First-principles data

rev-vdW-DF2 run on low-cristobalite SiO2(101) (single-silanol coverage: 4.9 nm⁻²), band of the Hf-O stretch of O bonded to C and Hf (mixed with the O-C stretch of CH3 bonded to O; 2 modes per cell) at the reacting site before the step O-Hf(OMe)3* → O-HfH(OMe)2* + H2C=O (earlier: Hf(OMe)4 monomer binds at O-H and loses OMe as MeOH), 1.6 nm² surface cell finished: mean length of the bonds involved in the stretch = 1.963 Å